Q: What does r2SCAN+rVV10 give for K4P2S6 [P21/c]?
A: The number of electrons in occupied 3p states per K atom is 6.0, the band center ε_3p − E_VBM of occupied K states is -12.81 eV, the number of electrons in occupied 3p states per P atom is 2.9, the number of electrons in occupied 3p states per S atom is 4.8 and the band center ε_3p − E_VBM of occupied S states is -1.73 eV.

Q: What does r2SCAN give for cubic Ag3KF4 [Pm-3n]?
A: The number of electrons in occupied 3p states per K atom is 6.0, the band center ε_3p − E_VBM of occupied K states is -12.61 eV, the number of electrons in occupied 4d states per Ag atom is 9.9, the band center ε_4d − E_VBM of occupied Ag states is -2.12 eV, the number of electrons in occupied 2p states per F atom is 5.7 and the band center ε_2p − E_VBM of occupied F states is -4.31 eV.

Q: What does r2SCAN+U give for tetragonal PaCrF6 [I4/mmm]?
A: The effective mass of electrons in the (001) plane is 17 m0 and the m_e* along c is 1.9 m0.

Task: estimate the r2SCAN result for triclinic Ga3Zn2Ag3 [P-1].
Answer: average Bader charge of Ag -0.22 e, average Bader charge of Zn 0.15 e and average Bader charge of Ga 0.12 e